Calculated properties

amorphous Cu50Ta50 with one Cu atom replaced by W, mean of the per-site values / DFT-r2SCAN (remark: this method missed its lab check; a learned potential made the glass; only 1 site gave a value; sites were chosen for an easy hop of the host's atom) / vacancy-hop activation energy relative to Cu self-diffusion (migration barrier difference minus binding energy): 0.20 eV